rev-vdW-DF2 run on atomic rhodium on the Rh(111) surface precovered with zinc at 11.9 atoms/nm², in-plane cell area 1.01 nm² finished: nearest surface Zn distance from adsorbate Rh = 2.55 angstrom, nearest-neighbor distance from adsorbate Rh to surface Rh = 2.65 angstrom